Calculated properties

a rearranged form of bare β-Ga2O3(010), after adsorbing 10.2 H per nm² (1.37 nm² cell) was studied in rev-vdW-DF2//r2SCAN+rVV10 (remark: a rebuilt layer, which a real surface needn't reach), where its vacuum level offset between the modified and unmodified surfaces (modified minus unmodified), referenced to the bulk-like region of the slab equals -1.56 eV. An H atom (neighbours Ga at 1.69 Å (which has 4 O), In at 1.98 Å (5 O); nearest O at 2.54 and 2.57 Å) at an O vacancy holding one H (charge +1; as H on metal; the missing O was bonded to 1 In and 3 Ga; nearest metals Ga at 2.0 Å, In at 2.3 Å, Ga at 2.4 Å, Ga at 2.9 Å and In at 3.6 Å) in amorphous InGaO_x (In/Ga = 1/5) was studied in DFT (r2SCAN) (remark: such values missed their lab check, which had only other elements; a learned potential made the glass), where its ²H quadrupolar coupling constant (C_Q) equals 0.078 MHz and its electric-field-gradient (EFG) asymmetry η equals 0.03. A surface Si atom (bonded to H and 2 Si, and to O of the adsorbate; level with the adsorbate-free surface's top heavy atom) beside reacted AlMe2(OiPr) (inserted into a surface Si-Si bond) on 2×1-reconstructed Si(100) slab with both atoms of every dimer singly H-terminated (adsorbed at an areal density of 0.85/nm²) was studied in r2SCAN+rVV10 (remark: other products may be lower), where its Si–H bond length equals 1.49 Å, its bonded Si–Si distance equals 2.35 Å and its Si(surface)-O(adsorbate) bond distance equals 1.72 Å. LaScO3 in its perovskite form ((110)-oriented film under -2% biaxial strain, Pnma phase, pseudocubic axes with a ≤ b) was studied in DFT-PBEsol (remark: not checked against measurements), where its unit cell parameter a equals 4.038 Å, its cell length b equals 4.038 Å, its c equals 3.947 Å, its formula unit volume V_fu equals 64.29 Å3, its mean angle subtended at a shared anion by adjacent octahedral cations equals 147.9 degrees and its largest departure of a unit-cell angle from 90° equals 2.6 degrees. Within ωB97M-V//r2SCAN+rVV10, the reaction Mo(MeCp)(CO)2(NO) → Mo(MeCp)(CO)(NO)* + CO (Mo(MeCp)(CO)2(NO) = dicarbonyl(methylcyclopentadienyl)(nitrosyl)molybdenum) on hydroxylated monoclinic ZrO2 (-111) surface with a bridging OH density of 4.5 nm⁻² (in-plane cell area 1.33 nm²) (remark: not checked against measurements) is found to have a ΔE_rxn (separated reactants → adsorbed products) of -0.86 eV, a ΔE_rxn (separated reactants → separated products) of -0.66 eV and a by-product desorption energy of 0.20 eV. Within optB88-vdW on rev-vdW-DF2 geometries, an ordered monolayer of the phosphonic acid C11H26NO3P (R-PO(OH)2 → RPO3H* + ½ H2, R = 11-aminoundecyl) on bare Cu(111) (remark: not checked against measurements; a small difference, which magnifies errors) is found to have an energy change per molecule added on taking the packing density from 3.64 to 4.55 per nm² (negative if energy is released) of -3.0 eV and an energy change per molecule added on taking the packing density from 4.55 to 5.21 per nm² (negative if energy is released) of -2.8 eV. Within DFT (r2SCAN), an O atom (bonded to 2 In and 2 Zn; 3.53 Å from the defect) at an O vacancy holding two H (charge +2; as one H on metal and a hydroxyl; the missing O was bonded to 1 In and 3 Zn; nearest metals Zn at 2.0 Å, Zn at 2.0 Å, In at 2.1 Å, Zn at 2.4 Å and Zn at 3.6 Å) in amorphous InGaZnO_x (In/Ga/Zn molar ratio 1/1/2) (remark: not checked against measurements; a learned potential made the glass; without the cell's charged background, about 0.2 eV higher per unit of positive charge; with the core hole its sign may differ) is found to have an initial-state ΔBE(O 1s) vs. the O mean in the defect-free film of -0.09 eV and an O 1s binding energy shift in the initial-state approximation, relative to the same atom without the defect of 0.09 eV. An O atom (in C2H6GaO3; bonded to 2 O) of the adsorbed product of the step O-GaMe2* + O3 → O-GaMe(CH2-OOOH)* (earlier: GaMe3 binds at O-H and loses Me as CH4) on (101) surface of α-cristobalite SiO2 with a single-silanol density of 4.9 nm⁻² (adsorbed at an areal density of 0.61/nm²) was studied in HSE06 ΔSCF on r2SCAN+rVV10 geometries (remark: not checked against measurements; the product may have lower forms; less sure, as electrons probably drifted into a level that the hole pulls down), where its core-level O 1s binding-energy shift (relative to O bonded to 2 O in gaseous O3) equals -7.05 eV. Within rev-vdW-DF2//r2SCAN+rVV10, MoCl5 adsorbed on a full inhibitor layer of pyridine (bound by pyridine → C5H4N* + ½ H2; 4.6 per nm²), less one molecule per cell, on bare Mo(110) (1.54 nm² cell) (remark: not checked against measurements; the adsorbed precursor is ionized, so this holds only at about one per cell) is found to have an adsorption energy for molecular (undissociated) adsorption, negative if favorable of -1.99 eV. Within r2SCAN-D4//ωB97X-D3(BJ), the gas-phase dissociative ionization e⁻ + BH2(iPr) → BH2⁺ + iPr + 2 e⁻ (remark: not checked against measurements) is found to have a thermochemical threshold at 0 K of 12.36 eV. cyclo[CH2CH2CH2CH2CHCH]* on Ir(211) was studied in RPBE//rev-vdW-DF2 (remark: the same calculation in rev-vdW-DF2 missed its lab check), where its adsorption energy E_ads (negative = bound) equals -0.85 eV and its E_form using CH4 gas and H2 gas as references equals 5.17 eV. the reaction Al(CH3)3Cl* → Al(CH3)3* + Cl* on Al-terminated Al3Ta(110) was studied in rev-vdW-DF2 (remark: this method puts whole depositions too far uphill), where its energy of reaction with all species adsorbed separately equals -0.39 eV.